DFT results

With binary-encounter-Bethe (BEB) theory on Hartree-Fock orbitals with an ωB97M-V threshold, we obtain for gaseous PH2(tBu) (name: (tert-butyl)phosphine) (remark: not checked against measurements) a peak total electron-impact ionization cross section of 14.8 Å² and an electron energy at the peak of the ionization cross section of 70 eV.
Calculations on initially bare TiN(100), after adsorbing 1.4 Br per nm² (0.71 nm² cell) with r2SCAN+rVV10 yield a work function of 4.38 eV and a change in work function from the unmodified surface of 1.57 eV.
With r2SCAN+rVV10, we obtain for the reaction Mo(NMe2)4 → Mo(NMe2)3* + NMe2* (Mo(NMe2)4 = tetrakis(dimethylamido)molybdenum) on clean Mo(110) surface (supercell area of 1.12 nm²) (remark: other bonds change too) a Mo-N distance at the transition state (a bond that the reaction breaks) of 2.77 Å and a lower bound on the transition state's imaginary frequency of 51 cm-1.
With r2SCAN+rVV10, we obtain for a 5-atom Co cluster on Al(111) (lowest form found, unreacted with the surface) (remark: this method missed its lab check; rests on an intact structure that is metastable against reacting with the surface; the reference is hcp Co, though this method puts fcc lower) an energy per atom relative to the bulk metal of 1.00 eV.
Calculations on V_Ge at an undissociated perfect screw dislocation in Ge in #227 (Burgers vector 1/2⟨110⟩, line along ⟨110⟩, core structure: glide set, reconstructed with a double period, one defect per 16.1 Å of line) with dielectric-dependent r2SCAN hybrid on r2SCAN geometries (remark: the same calculation in r2SCAN missed its lab check in Si; an electronic state is unsure; the clean core has a lower form) yield a binding energy to the dislocation (positive if they attract, Fermi level 48% of the way up the gap, charge 0 at the core and -2 in the bulk) of 1.87 eV.
Calculations on the O atom (of those within 4 Å) whose 1s level changes most at an O vacancy (charge 0) in amorphous mixed oxide of indium, gallium and zinc in the atomic proportions 1:3:6 with LAK with a full core hole on r2SCAN geometries (remark: such values missed their lab check; a learned potential made the glass; some sites may ionize in a larger cell; some sites include a lasting rearrangement of the glass) yield a centroid of the O K-edge absorption (over 528 to 548 eV, with 1 eV broadening, calibrated to ZnO's measured peak, mean over 17 sites) of 538.56 eV, a centroid of the O K-edge absorption (over 528 to 548 eV, with 1 eV broadening, calibrated to ZnO's measured peak, lowest of 17 sites) of 538.31 eV, a centroid of the O K-edge absorption (over 528 to 548 eV, with 1 eV broadening, calibrated to ZnO's measured peak, highest of 17 sites) of 539.03 eV, a scatter (1σ) of the centroid of the O K-edge absorption (over 17 sites) of 0.19 eV, a centroid of the O K-edge absorption (over 528 to 548 eV, with 1 eV broadening, calibrated to ZnO's measured peak, mean over the 3 sites where it's bonded to 2 Ga and 1 Zn) of 538.63 eV and a centroid of the O K-edge absorption (over 528 to 548 eV, with 1 eV broadening, calibrated to ZnO's measured peak, mean over the 6 sites where it's bonded to 1 Ga and 3 Zn) of 538.64 eV.
Calculations on NiPd2Te2 in #72 (r2SCAN-relaxed structure, c < a < b) with DFT-HSE06 yield a product ρλ of resistivity and mean free path (constant mean free path, along a) of 18.6 ×10⁻¹⁶ Ω m², a product ρλ of resistivity and mean free path (constant mean free path, along b) of 15.3 ×10⁻¹⁶ Ω m², a product ρλ of resistivity and mean free path (constant mean free path, along c) of 18.5 ×10⁻¹⁶ Ω m² and a product ρλ of resistivity and mean free path (constant mean free path, from the conductivity's mean over directions) of 17.3 ×10⁻¹⁶ Ω m².
Calculations on an O vacancy near the interface of amorphous HfO2 on amorphous SiO2 (0.6 Å into the amorphous HfO2 from interface 2, total charge +1, reaction: H in the O vacancy → the vacancy + H on a nearby anion) with DFT-HSE06 (remark: one path at one site in one model; an end point may not be fully relaxed; more than one step, with one saddle converged; the path dips below its start; not checked against measurements) yield a forward barrier of 1.92 eV.